{"compound": "Ca₄AsTe₂Cl", "space_group": "I4/mmm", "method": "PBEsol", "elastic stiffness coefficient c13 [GPa]": 17.41, "elastic stiffness coefficient c33 [GPa]": 55.84, "elastic stiffness coefficient c44 [GPa]": 17.91, "νH": 0.242, "aggregate compressional wave velocity VP [km s⁻¹]": 4.277, "polycrystalline shear wave velocity [km s⁻¹]": 2.497}
{"compound": "Sc₂SbTe", "space_group": "P4/mmm", "method": "r²SCAN", "elastic stiffness coefficient c13 [GPa]": 22.06, "elastic stiffness coefficient c33 [GPa]": 166.9, "elastic stiffness coefficient c44 [GPa]": 28.77, "νH": 0.252, "aggregate compressional wave velocity VP [km s⁻¹]": 4.747, "polycrystalline shear wave velocity [km s⁻¹]": 2.735}
{"compound": "TaCu₃Se₃Te", "space_group": "R3m", "method": "PBEsol", "elastic stiffness coefficient c13 [GPa]": 26.96, "elastic stiffness coefficient c33 [GPa]": 71.87, "elastic stiffness coefficient c44 [GPa]": 29.41, "νH": 0.237, "aggregate compressional wave velocity VP [km s⁻¹]": 3.302, "polycrystalline shear wave velocity [km s⁻¹]": 1.938}
{"compound": "AlGa₆P₃As₄", "space_group": "R3m", "method": "PBEsol", "elastic stiffness coefficient c13 [GPa]": 36.43, "elastic stiffness coefficient c33 [GPa]": 155.8, "elastic stiffness coefficient c44 [GPa]": 40.74, "νH": 0.246, "Vickers hardness (empirical model) [GPa]": 6.987, "aggregate compressional wave velocity VP [km s⁻¹]": 5.463}